DFT-PBEsol predicts that the (110) surface of ScAg8 (space group I4/mmm) (18.3 Å film) has a work function φ of 4.35 eV. DFT-r2SCAN gives the (001) CoNi2 surface (space group Immm) (slab thickness = 14.7 Å) a work function φ of 4.52 eV. DFT-r2SCAN gives a (110) film of Fe4Ir (about 9 Å thick ({310} on the underlying cubic axes)) a work function φ of 3.91 eV. DFT-r2SCAN predicts that the (100) ScPt2Zn surface (space group I-4m2) (slab thickness = 3.8 Å) (remark: doubtful) has a work function φ of 3.53 eV. DFT-PBEsol gives a film, in (001) orientation, of Zr2ZnC (~9 Å thick, indexed on the ordered crystal's axes, outermost Zn replaced by Li) a work function φ of 3.53 eV. DFT-PBEsol predicts that the (0001) A-type diterbium trioxide surface (slab thickness = 5.8 Å) has a work function φ of 3.75 eV. When Tb2O3 (Ia-3) is measured, the work function is 2.1 eV (apparent (Richardson) work function, thermionic emission). DFT-HSE06 gives the (11-20) Ba4PdCuZn2 surface (space group P-6m2) (slab thickness = 11.2 Å) a work function φ of 2.52 eV. DFT-PBEsol predicts that the (110) surface of Nb2Co2GaSb (space group I-42d) (4.1 Å film) has a work function φ of 4.31 eV. DFT-r2SCAN predicts that the (10-10) surface of Y3CuAl3Si2 (space group P-62m) (17.8 Å film) has a work function φ of 2.89 eV. DFT-r2SCAN gives the (001) surface of WPt2Ni2 (space group C2/m) (8.6 Å film) a work function φ of 4.91 eV. DFT-r2SCAN predicts that the (100) Ti2NbAl5 surface (space group I4/mmm) (slab thickness = 3.9 Å) has a work function φ of 4.25 eV. DFT-PBEsol predicts that a film, in (101) orientation, of Sc3Ru2Pt (approx. thickness: 12 Å, orientation: {310} (parent cubic basis), substitution: Co for outermost Ru) has a work function φ of 3.40 eV. BLYP predicts that the (10-10) YCoGa surface (space group P-62m) (slab thickness = 17.9 Å) has a work function φ of 2.17 eV. DFT-PBEsol predicts that a (110) film of Ca2Pd3 (about 9 Å thick, with Sr for the outermost Ca) has a work function φ of 3.21 eV. HISS gives the (110) NbRuNiAl surface (space group F-43m) (slab thickness = 6.4 Å) a work function φ of 4.37 eV. DFT-PBEsol gives the (10-10) Ca2Pd3Sb surface (space group P63/mmc) (slab thickness = 4.8 Å) a work function φ of 3.14 eV.